DFT results

Q³ α-cristobalite SiO2(101) surface (4.9 SiOH nm⁻²), band of the antisymmetric N-C stretch of CH3 bonded to N (mixed with the rock of CH3 bonded to N; 3 modes per cell) at the reacting site after the step Zr-O-H* + Hf(NMe2)4 → Zr-O-Hf(NMe2)3* + HNMe2 (earlier: ZrCl4 binds at O-H and loses Cl as HCl, then H2O replaces the grafted group's Cl with OH, releasing HCl (three times)), 1.6 nm² cell; r2SCAN+rVV10 (remark: not checked against measurements; the product may have lower forms); out-of-plane IR intensity per cell 24 km/mol
β-Si3N4(0001) with 6.0 NH2 and 6.0 NH per nm², band of the wag of CH2 bonded to two C (mixed with the C-C stretch of CH2 bonded to two C; C-C stretch of CH bonded to two C and Ru; the lower in wavenumber of 2 such; one mode per cell) at the reacting site after the step Ru(chd)(CO)3 → Ru(chd)(CO)2* + CO (chd = 1,3-cyclohexadiene), 1.5 nm² cell; r2SCAN+rVV10 (remark: not checked against measurements; the product may have lower forms); out-of-plane IR intensity per cell 0.6 km/mol
clean Mo(110) surface, band of the C-C stretch of CH bonded to two C and Mo (mixed with the bend of CH bonded to two C and two Mo; the highest in wavenumber of 3 such; 2 modes per cell) at the reacting site after the step aniline → NHPh* + H* (aniline dissociates at a bond to H), 1.1 nm² cell; rev-vdW-DF2 (remark: not checked against measurements; the product may have lower forms); out-of-plane IR intensity per cell 1.5 km/mol
Si(110) covered with hydrogen except at the reacting site, band of the Si-H stretch of SiH bonded to three Si (one mode per cell) at the reacting site before the step Cl* + H* → HCl(g) (at two top atoms that face each other across a trough (Ge-Cl and Ge-H)), 1.3 nm² cell; GGA-PBEsol (remark: not checked against measurements; rough, from few k-points); IIR per cell (in-plane, x + y) 27 km/mol
hydroxylated monoclinic HfO2(-111), with 2.3 terminal OH and 2.3 bridging OH per nm², band of the bend of OH bonded to two Hf (the higher in wavenumber of 2 such; one mode per cell) at the reacting site before the step O-H* + GaEt3 → O-GaEt2* + C2H6, 1.3 nm² cell; r2SCAN+rVV10 (remark: not checked against measurements); out-of-plane IR intensity per cell 0.4 km/mol
amorphous InGaZnO4 surface carrying 6.9 × 10¹⁴ OH/cm², band of the scissor of CH2 bonded to C and N (mixed with the antisymmetric deformation of CH3 bonded to C; 2 modes per cell) at the reacting site before the step O-SiH2(NEt2)* + H2O → O-SiH2(OH)* + HNEt2 (earlier: SiH2(NEt2)2 binds at O-H and loses NEt2 as HNEt2), 1.2 nm² cell; GGA-PBEsol (remark: not checked against measurements; one small patch, and a learned potential made the glass; rough, from few k-points); IIR per cell (in-plane, x + y) 20 km/mol
clean Ir(111) surface, band of the antisymmetric N-C stretch of CH3 bonded to N (mixed with the rock of CH3 bonded to N; the lower in wavenumber of 2 such; one mode per cell) at the reacting site before the step SiMe3* → SiMe2* + Me* (earlier: SiMe3(NMe2) dissociates at its bond to NMe2), 1.0 nm² cell; r2SCAN+rVV10 (remark: not checked against measurements); out-of-plane IR intensity per cell 0.0 km/mol
clean Rh(111) surface, band of the antisymmetric C-H stretch of CH3 bonded to Al (2 modes per cell) at the reacting site before the step Cl* + AlMe2* → AlMe2Cl (earlier: AlMe2Cl monomer dissociates at its bond to Cl), 1.0 nm² cell; rev-vdW-DF2 (remark: not checked against measurements); out-of-plane IR intensity per cell 0.2 km/mol
clean Al(111) surface, band of the antisymmetric C-H stretch of CH3 bonded to Al (2 modes per cell) at the reacting site after the step SiMe3* → SiMe2* + Me* (earlier: SiMe3(NMe2) dissociates at its bond to NMe2), 1.1 nm² cell; rev-vdW-DF2 (remark: not checked against measurements; the product may have lower forms); out-of-plane IR intensity per cell 0.0 km/mol
GaN(10-10) passivated with one NH2 group on every outermost Ga and one H atom on every outermost N, band of the antisymmetric Hf-Cl stretch of Cl bonded to Hf (mixed with the skeletal bend at Ga bonded to four N; one mode per cell) at the reacting site after the step N-H* + HfCl4 → N-HfCl3* + HCl, 1.0 nm² cell; r2SCAN+rVV10 (remark: not checked against measurements; the product may have lower forms; less sure, as it couples to atoms that were held); out-of-plane IR intensity per cell 0.1 km/mol
bare Ru(0001), band of the antisymmetric deformation of CH3 bonded to Ru and Si (mixed with the antisymmetric deformation of CH3 bonded to Si; the higher in wavenumber of 2 such; 2 modes per cell) at the reacting site before the step Cl* + SiMe3* → SiMe3Cl (earlier: SiMe3Cl dissociates at its bond to Cl), 1.0 nm² cell; GGA-PBEsol (remark: not checked against measurements); out-of-plane IR intensity per cell 0.3 km/mol
hydroxylated hexagonal La2O3(0001), with 10.0 OH per nm², band of the O-H stretch of weakly hydrogen-bonded OH bonded to three La (the higher in wavenumber of 2 such; one mode per cell), 1.2 nm² cell; GGA-PBEsol (remark: not checked against measurements; one of several forms of this termination); out-of-plane IR intensity per cell 8.4 km/mol
hydroxylated α-Al2O3(0001), with 15.3 bridging OH per nm², band of the bend of OH bonded to two Al (mixed with the Al-O stretch of OH bonded to two Al; the 3rd highest in wavenumber of 3 such; one mode per cell) at the reacting site after the step Ru(chd)(CO)3 → Ru(chd)(CO)2* + CO (chd = 1,3-cyclohexadiene), 1.4 nm² cell; GGA-PBEsol (remark: not checked against measurements; the product may have lower forms; less sure, as it couples to atoms that were held); out-of-plane IR intensity per cell 11 km/mol
(0001)-oriented SiC (4H polytype) with one hydrogen atom bonded to each uppermost silicon atom, band of the rock of CH3 bonded to N (mixed with the antisymmetric N-C stretch of CH3 bonded to N; the 2nd highest in wavenumber of 3 such; 4 modes per cell) at the reacting site after the step Si-H* + Hf(NMe2)4 → Si-Hf(NMe2)3* + HNMe2, 1.0 nm² cell; rev-vdW-DF2 (remark: not checked against measurements; the product may have lower forms); out-of-plane IR intensity per cell 8.0 km/mol
hydroxylated wurtzite ZnO(10-10), with 3.0 terminal OH, 3.0 bridging OH and 3.0 H2O per nm², band of the Zn-O stretch of OH bonded to Zn (4 modes per cell), 1.3 nm² cell; rev-vdW-DF2 (remark: not checked against measurements); out-of-plane IR intensity per cell 39 km/mol
clean Si0.25Ge0.75(001)-(2×1) surface, band of the antisymmetric B-H stretch of BH2 bonded to Si (one mode per cell) at the reacting site after the step BH3(g) → BH2* + H* (at the two atoms of one dimer (bare Si and bare Si)), 2.5 nm² cell; rev-vdW-DF2 (remark: not checked against measurements; the product may have lower forms); out-of-plane IR intensity per cell 0.0 km/mol